Compound	Symmetry	experiment	Functional	Result
wurtzite GaN	-	bulk modulus 188 GPa (hexagonal)	GFN1-xTB (tight binding)	B$_{0}$ 98 GPa
Ta$_{2}$Nb$_{2}$VN$_{5}$	C2/m	-	SevenNet-l3i5 (machine-learned potential)	formation energy -0.96 eV atom⁻¹